{"compound": "beta-diniobium nitride", "space_group": "P-31m", "method": "LDA", "average DOS within approximately ±0.4 eV of the Fermi level [states/eV per atom]": 0.417}
{"compound": "TiNbO4", "space_group": "P-42_1m", "system": "V_Ti^{0}, periodic cell with 24 atoms", "method": "LDA", "average DOS within approximately ±0.4 eV of the Fermi level [states/eV per atom]": 0.000}
{"compound": "NbMoSe4", "space_group": "P-6m2", "system": "Ta substituting for Mo, 1 in 4", "method": "r2SCAN", "average DOS within approximately ±0.4 eV of the Fermi level [states/eV per atom]": 0.486}
{"compound": "ScGeSbTe4", "space_group": "R3m", "method": "rev-vdW-DF2", "average DOS within approximately ±0.4 eV of the Fermi level [states/eV per atom]": 0.127}
{"compound": "cubic silicon diphosphide", "system": "B_P, 1 in every 16 substituted", "method": "r2SCAN", "average DOS within approximately ±0.4 eV of the Fermi level [states/eV per atom]": 0.193}
{"compound": "ordered Hf0.25Ti0.75Si2", "space_group": "Amm2", "system": "In_Si (next to 2 Hf, 6 Si and 4 Ti), with 12.5% indium", "method": "SCAN", "average DOS within approximately ±0.4 eV of the Fermi level [states/eV per atom]": 0.272}
{"compound": "Mo3SiC4", "space_group": "P-43m", "method": "PBEsol", "average DOS within approximately ±0.4 eV of the Fermi level [states/eV per atom]": 0.661}
{"compound": "CrB4", "space_group": "Immm", "system": "V substituting for Cr, 25% V", "method": "PBE", "average DOS within approximately ±0.4 eV of the Fermi level [states/eV per atom]": 0.190}
{"compound": "B5N3As2", "space_group": "R3m", "method": "PBEsol", "average DOS within approximately ±0.4 eV of the Fermi level [states/eV per atom]": 0.084}
{"compound": "Be2Ta", "space_group": "Fd-3m", "system": "Cu substituting for Ta, 1 in 8", "method": "PBEsol", "average DOS within approximately ±0.4 eV of the Fermi level [states/eV per atom]": 0.544}
{"compound": "rock salt lanthanum arsenide", "system": "V_La^{0}, periodic cell with 32 atoms", "method": "vdW-DF", "average DOS within approximately ±0.4 eV of the Fermi level [states/eV per atom]": 0.369}
{"compound": "Ca2Pd3Ge", "space_group": "R-3m", "system": "Zr_Ca, with 25% zirconium", "method": "r2SCAN", "average DOS within approximately ±0.4 eV of the Fermi level [states/eV per atom]": 0.485}